{"compound": "bare (010) face of beta-Ga2O3", "system": "surface Ga atom (bonded to 5 O; 1.7 Å below the adsorbate-free surface's top heavy atom) beside reacted HCl (split into Cl (on Ga) and H (on O)), coverage 0.73 per nm²", "method": "PBEsol ΔSCF on r²SCAN+rVV10 geometries", "remark": "its lab check passed, but had no case like this; the surface is metastable, as it has a lower form; other products may be lower", "ΔEB(Ga 2p3/2) relative to the substrate line [eV]": 0.09}